First-principles data

Task: estimate the r2SCAN result for SnNaF3 in #161.
Answer: shear modulus 8 GPa and Young's modulus 19.2 GPa

Task: estimate the r2SCAN result for ZrRaO3 in #221.
Answer: shear modulus 100 GPa and Young's modulus 248 GPa

Q: What does r2SCAN+rVV10 give for TlRbTeO3 in #14?
A: The shear modulus is 7.9 GPa and the Young's modulus is 21 GPa.

Task: estimate the r2SCAN+rVV10 result for SrCs2H4 in #139.
Answer: shear modulus 9.8 GPa and Young's modulus 24.5 GPa

Task: estimate the r2SCAN result for TaUFrO6 in #4 (spin-restricted).
Answer: shear modulus 55.6 GPa and Young's modulus 138 GPa

Task: estimate the r2SCAN result for ZnYAsO in #129.
Answer: shear modulus 39 GPa and Young's modulus 101 GPa

Q: What does r2SCAN give for Cr3Si-type AlNb3?
A: The shear modulus is 32 GPa and the Young's modulus is 90 GPa.

Q: What does r2SCAN+U give for LiInMo3O8 in P3m1?
A: The shear modulus is 93 GPa and the Young's modulus is 240 GPa.

Task: estimate the r2SCAN+rVV10 result for KAsS2 in #9.
Answer: shear modulus 5.6 GPa and Young's modulus 14.4 GPa

Task: estimate the r2SCAN result for Co4LuB4 in #86.
Answer: shear modulus 120 GPa and Young's modulus 307 GPa

Q: What does r2SCAN give for TbNa3Cl6 in #148?
A: The shear modulus is 9.9 GPa and the Young's modulus is 24.9 GPa.

Task: estimate the r2SCAN+rVV10 result for ZrO2 in #11.
Answer: shear modulus 73.8 GPa and Young's modulus 193 GPa
In the lab, ZrO2 (baddeleyite, P21/c) shows a shear modulus of 97 GPa. In the lab, ZrO2 (phase not stated) shows a Young's modulus of 210 GPa (approximate).

Q: What does r2SCAN give for Ta3CAs in Cmcm?
A: The shear modulus is 94 GPa and the Young's modulus is 248 GPa.

Task: estimate the r2SCAN result for Ho2VO8P in #119.
Answer: shear modulus 61 GPa and Young's modulus 161 GPa